Simulation summary

Calculations on an O atom (bonded to 4 Zn; 3.00 Å from the defect) at an O vacancy holding one H (charge +1; as H on metal; the missing O was bonded to 4 Zn; nearest metals Zn at 1.9 Å, Zn at 1.9 Å, Zn at 2.1 Å, Zn at 2.6 Å and Zn at 3.2 Å) in amorphous oxide of In and Zn in the atomic ratio 1:5 with LAK on r2SCAN geometries (remark: such values missed their lab check; a learned potential made the glass) yield a nuclear quadrupole coupling constant C_Q of ¹⁷O of 1.63 MHz.
With LAK on r2SCAN geometries, we obtain for an O atom (bonded to 1 In and 2 Ga; 3.16 Å from the defect) at interstitial H (charge +1; as a hydroxyl; nearest metals In at 2.3 Å, In at 2.6 Å, In at 2.7 Å, In at 2.7 Å and Ga at 3.0 Å) in amorphous oxide of In and Ga in the atomic ratio 2:1 (remark: such values missed their lab check; a learned potential made the glass) a nuclear quadrupole coupling constant C_Q of ¹⁷O of -3.73 MHz.
Calculations on an O atom (bonded to 2 Ga and 1 Zn at 1.81 to 1.95 Å) in amorphous Ga-Zn oxide (Ga:Zn = 5:1) (defect-free, quenched sample 7) with r2SCAN with semicore states (remark: such values missed their lab check; a learned potential made the glass) yield a nuclear quadrupole coupling constant C_Q of ¹⁷O of 6.34 MHz.
With LAK on r2SCAN geometries, we obtain for an O atom (bonded to 2 Ga and 1 Zn; 2.96 Å from the defect) at an O vacancy holding one H (charge +1; as H on metal; the missing O was bonded to 3 Ga; nearest metals Ga at 1.8 Å, Ga at 1.9 Å, Ga at 2.9 Å, Ga at 3.5 Å and Zn at 3.5 Å) in amorphous oxide of Ga and Zn in the atomic ratio 2:1 (remark: such values missed their lab check; a learned potential made the glass) a nuclear quadrupole coupling constant C_Q of ¹⁷O of -4.54 MHz.
Calculations on an O atom (neighbours In at 2.08 Å (which has 5 O), In at 2.12 Å (5 O), In at 2.12 Å (5 O); 2.68 Å from the defect) at an O vacancy (charge +2; the missing O was bonded to 3 In; nearest metals In at 2.4 Å, In at 2.6 Å, In at 2.8 Å, In at 2.8 Å and Ga at 2.9 Å) in amorphous In-Ga oxide (In:Ga = 3:1) with HSE06 on r2SCAN geometries (remark: such values missed their lab check; a learned potential made the glass) yield a nuclear quadrupole coupling constant C_Q of ¹⁷O of 6.37 MHz and an asymmetry parameter of the nuclear quadrupole interaction of 0.07.
With r2SCAN meta-GGA, we obtain for an O atom (bonded to 3 In and 1 Ga; 2.41 Å from the defect) at an O vacancy holding one H (charge +1; as H on metal; the missing O was bonded to 2 In and 1 Ga; nearest metals In at 1.8 Å, In at 2.2 Å, Ga at 2.8 Å, In at 3.2 Å and In at 3.6 Å) in amorphous phase of In-Ga-Zn-O with 10:1:1 cation stoichiometry (remark: such values missed their lab check; a learned potential made the glass) a nuclear quadrupole coupling constant C_Q of ¹⁷O of -3.41 MHz and an asymmetry parameter of the nuclear quadrupole interaction of 0.61.
With HSE06 on r2SCAN geometries, we obtain for an O atom (bonded to 2 In and 1 Zn; 2.89 Å from the defect) at interstitial H (charge -1; as H on metal; nearest metals Zn at 1.6 Å, Ga at 1.7 Å, Ga at 3.2 Å, Ga at 3.5 Å and Zn at 3.6 Å) in amorphous In-Ga-Zn oxide (In:Ga:Zn = 2:3:1) (remark: such values missed their lab check; a learned potential made the glass; usually not the lowest form at this charge) a nuclear quadrupole coupling constant C_Q of ¹⁷O of 5.19 MHz.
With LAK on r2SCAN geometries, we obtain for an O atom (bonded to 2 In and 2 Zn; 3.21 Å from the defect) at an O vacancy (charge 0; the missing O was bonded to 3 In and 1 Zn; nearest metals Zn at 1.6 Å, In at 2.1 Å, In at 2.3 Å, In at 2.8 Å and In at 2.9 Å) in amorphous phase of In-Ga-Zn-O with 5:1:6 cation stoichiometry (remark: such values missed their lab check; a learned potential made the glass; the sign means little, as η is near 1) a nuclear quadrupole coupling constant C_Q of ¹⁷O of -2.37 MHz.
Calculations on an O atom (bonded to 4 In; 2.81 Å from the defect) at an O vacancy (charge +2; the missing O was bonded to 3 In; nearest metals In at 2.1 Å, In at 2.2 Å, In at 2.5 Å, In at 3.4 Å and In at 3.8 Å) in amorphous In2O3 with LAK on r2SCAN geometries (remark: such values missed their lab check; a learned potential made the glass) yield a nuclear quadrupole coupling constant C_Q of ¹⁷O of 2.04 MHz.
Calculations on an O atom (bonded to 3 In; 2.24 Å from the defect) at an O vacancy (charge +2; the missing O was bonded to 3 In; nearest metals In at 2.5 Å, In at 2.6 Å, In at 2.6 Å, In at 3.4 Å and In at 3.4 Å) in amorphous In-Zn oxide (In:Zn = 5:1) with r2SCAN meta-GGA (remark: such values missed their lab check; a learned potential made the glass; the sign means little, as η is near 1) yield a nuclear quadrupole coupling constant C_Q of ¹⁷O of 2.63 MHz and an asymmetry parameter of the nuclear quadrupole interaction of 0.95.
With HSE06 on r2SCAN geometries, we obtain for an O atom (bonded to 4 In; 2.57 Å from the defect) at an O vacancy holding two H (charge 0; as two H on metals; the missing O was bonded to 4 In; nearest metals In at 1.9 Å, In at 2.1 Å, In at 2.4 Å, In at 2.6 Å and In at 3.4 Å) in amorphous In-Zn oxide (In:Zn = 2:1) (remark: such values missed their lab check; a learned potential made the glass) a nuclear quadrupole coupling constant C_Q of ¹⁷O of 1.92 MHz.
With r2SCAN meta-GGA, we obtain for an O atom (neighbours Zn at 1.84 Å (which has 4 O), Zn at 1.88 Å (4 O), Zn at 1.89 Å (4 O); 3.46 Å from the defect) at an O vacancy holding one H (charge -1; as H on metal; the missing O was bonded to 4 Zn; nearest metals Zn at 1.6 Å, Zn at 1.8 Å, Zn at 2.1 Å, Zn at 2.3 Å and Zn at 3.1 Å) in amorphous oxide of Ga and Zn in the atomic ratio 1:5 (remark: such values missed their lab check; a learned potential made the glass; it may ionize in a larger cell; metals trap two of the electrons, and in HSE06 such forms are almost never as stable as charge +1) a nuclear quadrupole coupling constant C_Q of ¹⁷O of 4.58 MHz and an asymmetry parameter of the nuclear quadrupole interaction of 0.18.
With LAK on r2SCAN geometries, we obtain for an O atom (bonded to 2 In and 1 Zn; to 2 In and 2 Ga without the defect; 3.24 Å from the defect) at an O vacancy holding one H (charge -1; as H on metal; the missing O was bonded to 1 In and 2 Ga; nearest metals Ga at 1.7 Å, Ga at 1.8 Å, In at 2.4 Å, Zn at 2.8 Å and Zn at 3.2 Å) in amorphous InGaZnO4 (remark: such values missed their lab check; a learned potential made the glass; metals trap two of the electrons, and in HSE06 such forms are almost never as stable as charge +1) a nuclear quadrupole coupling constant C_Q of ¹⁷O of -3.36 MHz.
Calculations on an O atom (bonded to 1 In and 2 Zn; 3.24 Å from the defect) at interstitial H (charge -1; as H on metal; nearest metals Ga at 1.8 Å, In at 1.9 Å, Ga at 3.1 Å, Ga at 3.3 Å and Ga at 3.3 Å) in amorphous phase of In-Ga-Zn-O with 1:3:2 cation stoichiometry with r2SCAN meta-GGA (remark: such values missed their lab check; a learned potential made the glass; usually not the lowest form at this charge; includes a lasting rearrangement of the glass) yield a nuclear quadrupole coupling constant C_Q of ¹⁷O of 5.43 MHz and an asymmetry parameter of the nuclear quadrupole interaction of 0.51.
With LAK on r2SCAN geometries, we obtain for an O atom (bonded to 3 Ga; 2.68 Å from the defect) at an O vacancy with one H 2.9 Å away (charge -1; as H on metal; the missing O was bonded to 4 Ga; the metals nearest to the vacant site are Ga at 1.4 Å, Ga at 1.5 Å, Ga at 2.4 Å, Ga at 3.5 Å and Ga at 3.8 Å) in amorphous oxide of In and Ga in the atomic ratio 1:5 (remark: such values missed their lab check; a learned potential made the glass; metals trap two of the electrons, and in HSE06 such forms are almost never as stable as charge +1) a nuclear quadrupole coupling constant C_Q of ¹⁷O of 5.13 MHz.
With r2SCAN meta-GGA, we obtain for an O atom (bonded to 1 In, 1 Ga and 1 Zn; 3.92 Å from the defect) at an O vacancy holding one H (charge -1; as H on metal; the missing O was bonded to 2 In and 2 Zn; nearest metals Zn at 1.7 Å, Zn at 1.9 Å, In at 2.4 Å, Zn at 2.5 Å and Ga at 3.2 Å) in amorphous phase of In-Ga-Zn-O with 3:1:1 cation stoichiometry (remark: such values missed their lab check; a learned potential made the glass; it may ionize in a larger cell; metals trap two of the electrons, and in HSE06 such forms are almost never as stable as charge +1; includes a lasting rearrangement of the glass) a nuclear quadrupole coupling constant C_Q of ¹⁷O of -3.69 MHz and an asymmetry parameter of the nuclear quadrupole interaction of 0.61.
Calculations on an O atom (bonded to 2 In and 2 Zn; 3.89 Å from the defect) at interstitial H (charge -1; as a hydroxyl; nearest metals In at 2.5 Å, In at 2.7 Å, In at 2.8 Å, In at 2.8 Å and In at 3.1 Å) in amorphous In-Zn oxide (In:Zn = 1:1) with LAK on r2SCAN geometries (remark: such values missed their lab check; a learned potential made the glass; it may ionize in a larger cell; metals trap two of the electrons, and in HSE06 such forms are almost never as stable as charge +1) yield a nuclear quadrupole coupling constant C_Q of ¹⁷O of -1.83 MHz.
With r2SCAN with semicore states, we obtain for an O atom (bonded to 1 Ga and 2 Zn at 1.79 to 1.95 Å) in amorphous oxide of Ga and Zn in the atomic ratio 1:1 (non-defective cell, melt-quench realization 7) (remark: such values missed their lab check; a learned potential made the glass; the sign means little, as η is near 1) a nuclear quadrupole coupling constant C_Q of ¹⁷O of -4.27 MHz.
Calculations on an O atom (bonded to 2 In and 2 Zn at 2.01 to 2.23 Å) in amorphous oxide of In and Zn in the atomic ratio 1:2 (non-defective cell, melt-quench realization 4) with LAK on r2SCAN geometries (remark: such values missed their lab check; a learned potential made the glass) yield a nuclear quadrupole coupling constant C_Q of ¹⁷O of -2.19 MHz.
With HSE06 on r2SCAN geometries, we obtain for an O atom (bonded to 3 Zn; 3.07 Å from the defect) at an O vacancy (charge 0; the missing O was bonded to 1 Ga and 3 Zn; nearest metals Zn at 1.7 Å, Zn at 1.8 Å, Zn at 1.9 Å, Ga at 3.0 Å and Zn at 3.2 Å) in amorphous Ga-Zn oxide (Ga:Zn = 1:2) (remark: such values missed their lab check; a learned potential made the glass; includes a lasting rearrangement of the glass) a nuclear quadrupole coupling constant C_Q of ¹⁷O of 4.59 MHz.
With LAK on r2SCAN geometries, we obtain for an O atom (bonded to 3 Ga at 1.85 to 1.92 Å) in amorphous phase of In-Ga-Zn-O with 1:2:1 cation stoichiometry (non-defective cell, melt-quench realization 7) (remark: such values missed their lab check; a learned potential made the glass) a nuclear quadrupole coupling constant C_Q of ¹⁷O of 4.49 MHz.
With r2SCAN meta-GGA, we obtain for an O atom (bonded to 3 Ga; 3.24 Å from the defect) at an O vacancy holding one H (charge -1; as H on metal; the missing O was bonded to 3 Ga; nearest metals Ga at 1.9 Å, Ga at 1.9 Å, Ga at 2.0 Å, Ga at 2.6 Å and Ga at 3.2 Å) in amorphous Ga2O3 (remark: such values missed their lab check; a learned potential made the glass; metals trap two of the electrons) a nuclear quadrupole coupling constant C_Q of ¹⁷O of 5.77 MHz and an asymmetry parameter of the nuclear quadrupole interaction of 0.71.
Calculations on an O atom (bonded to 2 Ga and 1 Zn; to 2 Ga and 2 Zn without the defect; 2.22 Å from the defect) at an O vacancy (charge +2; the missing O was bonded to 2 Ga and 1 Zn; nearest metals Ga at 2.2 Å, Zn at 2.5 Å, Ga at 2.9 Å, Ga at 3.0 Å and Ga at 3.2 Å) in amorphous In-Ga-Zn oxide (In:Ga:Zn = 1:4:1) with r2SCAN meta-GGA (remark: such values missed their lab check; a learned potential made the glass; includes a lasting rearrangement of the glass) yield a nuclear quadrupole coupling constant C_Q of ¹⁷O of 6.11 MHz and an asymmetry parameter of the nuclear quadrupole interaction of 0.53.
Calculations on an O atom (bonded to 1 In, 1 Ga and 2 Zn at 1.90 to 2.14 Å) in amorphous phase of In-Ga-Zn-O with 4:1:1 cation stoichiometry (non-defective cell, melt-quench realization 7) with LAK on r2SCAN geometries (remark: such values missed their lab check; a learned potential made the glass) yield a nuclear quadrupole coupling constant C_Q of ¹⁷O of 2.74 MHz.
Calculations on an O atom (bonded to 2 In and 1 Ga; 2.47 Å from the defect) at an O vacancy holding one H (charge +1; as H on metal; the missing O was bonded to 1 In and 2 Ga; nearest metals Ga at 1.8 Å, Ga at 1.9 Å, In at 2.1 Å, Ga at 3.0 Å and Ga at 3.3 Å) in amorphous oxide of In and Ga in the atomic ratio 1:2 with HSE06 on r2SCAN geometries (remark: such values missed their lab check; a learned potential made the glass) yield a nuclear quadrupole coupling constant C_Q of ¹⁷O of 6.29 MHz.
With HSE06 on r2SCAN geometries, we obtain for an O atom (bonded to 2 Ga and 1 Zn; 2.82 Å from the defect) at an O vacancy holding one H (charge +1; as H on metal; the missing O was bonded to 2 In, 1 Ga and 1 Zn; nearest metals Ga at 1.8 Å, Zn at 2.1 Å, In at 2.2 Å, In at 2.5 Å and In at 3.4 Å) in amorphous In-Ga-Zn oxide (In:Ga:Zn = 3:2:1) (remark: such values missed their lab check; a learned potential made the glass) a nuclear quadrupole coupling constant C_Q of ¹⁷O of 6.14 MHz.
With r2SCAN meta-GGA, we obtain for an O atom (bonded to 3 In and 1 Zn; 2.48 Å from the defect) at interstitial H (charge +1; as a hydroxyl; nearest metals Zn at 2.6 Å, In at 2.6 Å, In at 2.7 Å, In at 2.7 Å and In at 2.8 Å) in amorphous phase of In-Ga-Zn-O with 5:1:3 cation stoichiometry (remark: such values missed their lab check; a learned potential made the glass; the sign means little, as η is near 1) a nuclear quadrupole coupling constant C_Q of ¹⁷O of 1.92 MHz and an asymmetry parameter of the nuclear quadrupole interaction of 0.95.
With LAK on r2SCAN geometries, we obtain for an O atom (bonded to 2 In and 2 Zn; 2.39 Å from the defect) at interstitial H (charge -1; as H on metal; nearest metals In at 1.8 Å, Zn at 2.4 Å, Zn at 2.5 Å, In at 2.8 Å and Zn at 3.0 Å) in amorphous In-Ga-Zn oxide (In:Ga:Zn = 2:1:3) (remark: such values missed their lab check; a learned potential made the glass; usually not the lowest form at this charge) a nuclear quadrupole coupling constant C_Q of ¹⁷O of 2.02 MHz.
Calculations on an O atom (bonded to 2 Ga and 1 Zn; 3.21 Å from the defect) at an O vacancy with one H 3.7 Å away (charge -1; as H on metal; the missing O was bonded to 1 Ga and 3 Zn; the metals nearest to the vacant site are Ga at 1.3 Å, Ga at 1.7 Å, Zn at 2.3 Å, Zn at 3.3 Å and Zn at 3.4 Å) in amorphous phase of In-Ga-Zn-O with 1:3:6 cation stoichiometry with LAK on r2SCAN geometries (remark: such values missed their lab check; a learned potential made the glass; metals trap two of the electrons, and in HSE06 such forms are almost never as stable as charge +1) yield a nuclear quadrupole coupling constant C_Q of ¹⁷O of 4.16 MHz.
Calculations on an O atom (bonded to 3 In at 2.03 to 2.10 Å) in amorphous In-Ga oxide (In:Ga = 1:1) (defect-free, quenched sample 7) with LAK on r2SCAN geometries (remark: such values missed their lab check; a learned potential made the glass) yield a nuclear quadrupole coupling constant C_Q of ¹⁷O of 4.14 MHz.
With LAK on r2SCAN geometries, we obtain for an O atom (bonded to 2 In and 2 Zn; 3.65 Å from the defect) at an O vacancy with one H 3.4 Å away (charge -1; as H on metal; the missing O was bonded to 4 Zn; the metals nearest to the vacant site are In at 1.8 Å, Zn at 1.9 Å, Zn at 1.9 Å, Zn at 2.7 Å and Zn at 3.1 Å) in amorphous In-Zn oxide (In:Zn = 1:3) (remark: such values missed their lab check; a learned potential made the glass; it may ionize in a larger cell; metals trap two of the electrons, and in HSE06 such forms are almost never as stable as charge +1; the sign means little, as η is near 1) a nuclear quadrupole coupling constant C_Q of ¹⁷O of 1.53 MHz.